## gallium(III) phosphide (GaP), nanosheet
HSE06@PBE results
computed band-gap energy: 2.11 eV

## B3 magnesium sulphide
PBE0@PBE results
computed band-gap energy: 5.21 eV